Simulation summary

formula	symmetry	theory	result
GaAl2	Pnma	r²SCAN	interband imaginary permittivity ε″ at 0.5 eV 221; interband imaginary permittivity ε″ at 0.75 eV 77; interband imaginary permittivity ε″ at 1 eV 39; interband imaginary permittivity ε″ at 1.25 eV 38; interband imaginary permittivity ε″ at 1.5 eV 42; interband imaginary permittivity ε″ at 2 eV 24
C7H7Cl2NO2S	P-1, no. 2	r2SCAN+rVV10 shifted to the HSE06 gap	RI at 589 nm (vibration direction 33° from b) 1.58; refractive index for 589 nm light polarised at an angle of 39° to the a-axis 1.83; refractive index at 589 nm at 54° to the c axis 1.97